PBEsol+D4+SOC predicts that Sb3Se4 (space group P6_3/m, #176) has a D(E) averaged from about 0.4 eV below to about 0.4 eV above E_F of 0.436 states/eV per atom.
HSE06 gives SrAgAuSiTe3Se (space group P1, #1) a length of lattice vector a of 6.696 angstrom, a b-axis lattice constant of 7.023 angstrom, a unit-cell edge length c of 6.894 angstrom, a density of 5.888 g/cc and an average nearest-neighbor distance of 2.552 angstrom.
HSE06+D3 predicts that CHN5O3 (space group Cc, #9) (remark: doubtful) has a hole conductivity effective mass (directional harmonic mean) of 4.854 m0.
r2SCAN predicts that ScPtSi (space group I4_1md, #109) has a D(E) averaged from about 0.2 eV below to about 0.2 eV above E_F of 0.567 states/eV per atom.
GW (G0W0@r2SCAN) gives CaNa2I4 (space group C2/m) a calculated band gap E_g of 5.95 eV.
r2SCAN predicts that CaCrIrGe2 (space group I-4m2, #119) has a D(E) averaged from about 0.2 eV below to about 0.2 eV above E_F of 0.345 states/eV per atom, a spin polarization near the Fermi level of 0.21 %, a maximum local spin moment of 3.088 Bohr magnetons and a M_orb for the most magnetic atomic species of 0.044 Bohr magnetons.
PBEsol gives Ta4Mo3Ir (space group Pmmm, #47) an incompressibility of 261 GPa.
MACE-MPA-0 (machine-learned potential) predicts that BaYPt4 (space group F-43m, #216) (remark: without LO-TO splitting) has a maximum zone-center phonon frequency (no LO-TO splitting) of 185 cm^-1.
r2SCAN+D3(BJ) predicts that Bi2Te3 (space group C2/m, #12) (at 1 GPa) has a D(E) averaged from about 0.2 eV below to about 0.2 eV above E_F of 0.035 states/eV per atom.
r2SCAN predicts that InBPSb (space group P3m1, #156) (-2.4% uniaxial strain along [1-100]) (remark: doubtful: the gap is so narrow that the bands may be crossed or inverted) has a calculated band gap E_g of 0.13 eV.
LDA predicts that Sr2AsF (space group R-3m, #166) has a m_e* of 0.21 m0.
SevenNet-l3i5 (machine-learned potential) gives NdIrSb (space group I41md) a single-crystal elastic constant C44 of 5.17 GPa and a Poisson's ratio (Hill) of 0.439.